Simulation summary

Crystal	Space group	System	Method	Remark	Highest zone-center phonon frequency [cm⁻¹]
Cd2PbS2Te	Imm2	on the lattice of Cd2HgS2Te	DFT (PBEsol)	without LO-TO splitting	318